Q: What does HSE06 give for Lu replacing Hf in m-hafnium(IV) oxide (charge 0, spin 1/2, about C1 symmetry, nucleus: O with 2 Hf at 2.01 to 2.03 Å and 1 Lu at 2.24 Å, 2.85 Å from the atom with the most spin) (remark: a lower, rearranged state exists)?
A: The smallest-magnitude principal value of the ¹⁷O hyperfine tensor is 1.35 MHz, the intermediate-magnitude principal value of the ¹⁷O hyperfine tensor is 1.57 MHz, the ¹⁷O A-tensor eigenvalue of largest magnitude is -11.1 MHz and the core contribution to the ¹⁷O Fermi contact term is 3.39 MHz.

Task: estimate the HSE06 result for Ge on Al's site next to Y on Al's site in α-Al2O3 in R-3c (charge 0, spin 1/2, about C3 symmetry, nucleus: O with 4 Al at 1.86 to 2.00 Å, 4.73 Å from the atom with the most spin, mean of 3 alike) (remark: this charge is never the stable one).
Answer: smallest-magnitude principal value of the ¹⁷O hyperfine tensor -3.48 MHz, intermediate-magnitude principal value of the ¹⁷O hyperfine tensor -3.48 MHz, ¹⁷O A-tensor eigenvalue of largest magnitude -5.24 MHz and core contribution to the ¹⁷O Fermi contact term 0.35 MHz

Q: What does HSE06 give for Mg replacing Ga neighboring Be replacing Ga in β-gallium sesquioxide (charge -1, spin 1/2, on the Ga site with 4 O at a mean 1.84 Å and the Ga site with 6 O at a mean 2.00 Å, about C1 symmetry, nucleus: O with 1 Be at 1.73 Å, 1 Ga at 1.91 Å and 1 Mg at 2.17 Å, with the most spin)?
A: The smallest-magnitude principal value of the ¹⁷O hyperfine tensor is 69.0 MHz, the intermediate-magnitude principal value of the ¹⁷O hyperfine tensor is 71.5 MHz, the ¹⁷O A-tensor eigenvalue of largest magnitude is -310 MHz and the core contribution to the ¹⁷O Fermi contact term is 108 MHz.

Q: What does HSE06 give for Fe replacing Y in bixbyite yttrium sesquioxide (charge -1, spin 2, on the Y site with 6 O at a mean 2.28 Å, about Ci symmetry, nucleus: O with 1 Fe at 2.23 Å and 3 Y at 2.24 to 2.30 Å, 2.23 Å from the atom with the most spin, mean of 2 alike)?
A: The smallest-magnitude principal value of the ¹⁷O hyperfine tensor is -5.57 MHz, the intermediate-magnitude principal value of the ¹⁷O hyperfine tensor is -5.85 MHz, the ¹⁷O A-tensor eigenvalue of largest magnitude is -9.50 MHz and the core contribution to the ¹⁷O Fermi contact term is 1.14 MHz.

Task: estimate the HSE06 result for W replacing Ti in tetragonal strontium titanium trioxide in I4/mcm (charge +1, spin 1/2, about C1 symmetry, nucleus: O with 1 Ti at 1.95 Å, 1 W at 1.97 Å and 2 Sr at 2.74 to 2.76 Å, 1.97 Å from the atom with the most spin) (remark: some of the distortion may be the host's own).
Answer: smallest-magnitude principal value of the ¹⁷O hyperfine tensor 1.68 MHz, intermediate-magnitude principal value of the ¹⁷O hyperfine tensor 5.54 MHz, ¹⁷O A-tensor eigenvalue of largest magnitude 6.44 MHz and core contribution to the ¹⁷O Fermi contact term -0.43 MHz

Q: What does HSE06 give for Sc replacing Hf in HfZrO4 (hafnium zirconate) in Pc (polar orthorhombic phase, Hf and Zr in alternate (001) planes, charge +1, spin 1, about C1 symmetry, nucleus: O with 1 Sc at 2.15 Å, 1 Hf at 2.25 Å and 1 Zr at 2.27 Å, with the most spin, mean of 2 alike) (remark: a lower, rearranged state exists)?
A: The smallest-magnitude principal value of the ¹⁷O hyperfine tensor is 36.5 MHz, the intermediate-magnitude principal value of the ¹⁷O hyperfine tensor is 38.0 MHz, the ¹⁷O A-tensor eigenvalue of largest magnitude is -145 MHz and the core contribution to the ¹⁷O Fermi contact term is 52.2 MHz.

Task: estimate the HSE06 result for Ir on Si's site in alpha-quartz SiO2 in P3221 (charge -2, spin 1/2, about C1 symmetry, nucleus: O with 1 Si at 1.58 Å and 1 Ir at 1.98 Å, 1.98 Å from the atom with the most spin).
Answer: smallest-magnitude principal value of the ¹⁷O hyperfine tensor 6.95 MHz, intermediate-magnitude principal value of the ¹⁷O hyperfine tensor 9.87 MHz, ¹⁷O A-tensor eigenvalue of largest magnitude -37.9 MHz and core contribution to the ¹⁷O Fermi contact term 10.8 MHz

Q: What does HSE06 give for Ti replacing Zr neighboring Si replacing Zr in monoclinic zirconium(IV) oxide (charge +1, spin 1/2, about C1 symmetry, nucleus: O with 3 Zr at 2.12 to 2.24 Å and 1 O at 2.14 Å, with the most spin) (remark: a lower, rearranged state exists)?
A: The smallest-magnitude principal value of the ¹⁷O hyperfine tensor is 8.21 MHz, the intermediate-magnitude principal value of the ¹⁷O hyperfine tensor is 8.86 MHz, the ¹⁷O A-tensor eigenvalue of largest magnitude is -260 MHz and the core contribution to the ¹⁷O Fermi contact term is 77.0 MHz.

Q: What does HSE06 give for Sc replacing Mg neighboring B replacing Mg in cubic MgO (magnesium monoxide) in Fm-3m (charge +1, spin 1/2, about Cs symmetry, nucleus: O with 4 Mg at 1.98 to 2.12 Å and 1 Sc at 2.04 Å, 2.76 Å from the atom with the most spin, mean of 2 alike)?
A: The smallest-magnitude principal value of the ¹⁷O hyperfine tensor is -38.3 MHz, the intermediate-magnitude principal value of the ¹⁷O hyperfine tensor is -38.4 MHz, the ¹⁷O A-tensor eigenvalue of largest magnitude is -53.0 MHz and the core contribution to the ¹⁷O Fermi contact term is 3.16 MHz.

Q: What does HSE06 give for an interstitial H atom in zircon (ZrSiO4) (charge 0, spin 1/2, about C1 symmetry, nucleus: O with 1 Si at 1.61 Å and 2 Zr at 2.16 to 2.19 Å, 2.16 Å from the atom with the most spin) (remark: this charge is never the stable one)?
A: The smallest-magnitude principal value of the ¹⁷O hyperfine tensor is 1.06 MHz, the intermediate-magnitude principal value of the ¹⁷O hyperfine tensor is 7.67 MHz, the ¹⁷O A-tensor eigenvalue of largest magnitude is 8.12 MHz and the core contribution to the ¹⁷O Fermi contact term is 0.92 MHz.

Q: What does HSE06 give for a vacant In site neighboring W replacing In in cubic diindium trioxide (charge +1, spin 1/2, on the In site with 6 O at a mean 2.18 Å and the In site with 6 O at a mean 2.19 Å, about C1 symmetry, nucleus: O with 3 In at 2.16 to 2.30 Å, with the most spin) (remark: this charge is never the stable one)?
A: The smallest-magnitude principal value of the ¹⁷O hyperfine tensor is 83.8 MHz, the intermediate-magnitude principal value of the ¹⁷O hyperfine tensor is 84.4 MHz, the ¹⁷O A-tensor eigenvalue of largest magnitude is -302 MHz and the core contribution to the ¹⁷O Fermi contact term is 111 MHz.

Q: What does HSE06 give for a vacant O site neighboring Ag replacing Zn in wurtzite zinc monoxide (charge 0, spin 1/2, about Cs symmetry, nucleus: O with 4 Zn at 1.93 to 1.99 Å, 3.13 Å from the atom with the most spin) (remark: this charge is never the stable one)?
A: The smallest-magnitude principal value of the ¹⁷O hyperfine tensor is -10.1 MHz, the intermediate-magnitude principal value of the ¹⁷O hyperfine tensor is -10.1 MHz, the ¹⁷O A-tensor eigenvalue of largest magnitude is -27.0 MHz and the core contribution to the ¹⁷O Fermi contact term is 4.58 MHz.

Q: What does HSE06 give for Rh replacing Ti in rutile (titanium(IV) oxide) (charge +2, spin 3/2, about C2 symmetry, nucleus: O with 1 Rh at 1.82 Å and 2 Ti at 2.19 to 2.20 Å, 1.82 Å from the atom with the most spin, mean of 2 alike) (remark: the ground state is unsure)?
A: The smallest-magnitude principal value of the ¹⁷O hyperfine tensor is -6.04 MHz, the intermediate-magnitude principal value of the ¹⁷O hyperfine tensor is 19.2 MHz, the ¹⁷O A-tensor eigenvalue of largest magnitude is -59.1 MHz and the core contribution to the ¹⁷O Fermi contact term is 29.6 MHz.

Task: estimate the HSE06 result for Hf on Si's site next to O on N's site in beta-Si3N4 in P63/m (charge 0, spin 1/2, on the N site with 3 Si at a mean 1.73 Å, about Cs symmetry, nucleus: O with 2 Si at 1.70 Å and 1 Hf at 2.08 Å, part of the defect, 2.08 Å from the atom with the most spin) (remark: this charge is never the stable one).
Answer: smallest-magnitude principal value of the ¹⁷O hyperfine tensor -1.35 MHz, intermediate-magnitude principal value of the ¹⁷O hyperfine tensor 5.18 MHz, ¹⁷O A-tensor eigenvalue of largest magnitude 5.23 MHz and core contribution to the ¹⁷O Fermi contact term 0.61 MHz